DFT results

With RPBE//r2SCAN+rVV10, we obtain for the reaction S-H* + InMe3 → S-InMe2* + CH4 (first ligand exchange) on zinc-blende ZnS(110) with 1 ML of H2S (one per surface Zn), one third dissociated to SH + H (1.22 nm² simulation cell) (remark: r2SCAN+rVV10 missed its lab check on barriers) an Ea (relative to the adsorbed state) of 0.21 eV, a TS energy vs. separated reactants of 0.40 eV, an activation energy of the reverse reaction starting from the adsorbed products of 2.16 eV and an energetic span δE, max(Ej − Ei) with state j after state i, desorption included of 0.40 eV.

Calculations on silicon on the carbon site neighboring an interstitial nitrogen atom in 4H-SiC (P63mc, #186) (4H polytype, charge +1, C1 symmetry, local vibrational mode: the 3rd highest of 5, in a phonon gap) with DFT (r2SCAN) yield a mode KE fraction on one C (2.10 Å from defect Si) of 0.32, a mode kinetic energy fraction on the defect Si of 0.16, a fractional contribution to the mode kinetic energy from one Si neighbor 2.10 Å from the defect's Si of 0.10, a mode KE fraction on one C (2.40 Å from defect Si) of 0.07 and a fractional contribution to the mode kinetic energy from one Si neighbor 2.18 Å from the defect's Si of 0.03.

With HSE06 + one-dimensional multiphonon theory, we obtain for an interstitial carbon atom in cubic GaAs (μ_tot(q = +1) = 1 μB, μ_tot(q = 0) = 2 μB, q = +1 in a metastable atomic configuration) (remark: the spin is unsure; such values missed their lab check badly, and real capture can be far faster) a direct multiphonon hole capture cross-section at 300 K, charge state 0 of 7.8e-15 cm², a direct multiphonon hole capture cross-section at 150 K, charge state 0 of 9e-15 cm², a direct multiphonon hole capture cross-section at 450 K, charge state 0 of 6.6e-15 cm², a direct multiphonon rate coefficient for hole capture at T = 300 K into the defect with initial charge q = 0 of 1.2e-07 cm³/s and an activation energy of the hole capture cross section near 300 K for charge state 0 of -0.01 eV.

Calculations on a Ga atom (bonded to 4 O; to 5 O without the defect; 3.98 Å from the defect) at an O vacancy with one H 3.0 Å away (charge +1; as H on metal; the missing O was bonded to 2 In and 2 Ga; the metals nearest to the vacant site are In at 2.2 Å, Ga at 2.4 Å, Ga at 2.4 Å, In at 2.8 Å and Ga at 3.4 Å) in amorphous In-Ga oxide (In:Ga = 1:1) with HSE06 on r2SCAN geometries (remark: such values missed their lab check; a learned potential made the glass) yield a ⁷¹Ga quadrupolar coupling constant C_Q of -24.7 MHz.